Calculated properties

formula & space group & case & functional & remark & (−2/−3) CTL above the VBM [eV] \\
\hline
monoclinic HfO2 & No. 14 & pair made of an Y-for-Hf substitution and a Si-for-Hf substitution & DFT (r2SCAN) & some electrons of Si_Hf–Y_Hf(-2) may be the host's own; some electrons of Si_Hf–Y_Hf(-3) may be the host's own & 4.54 \\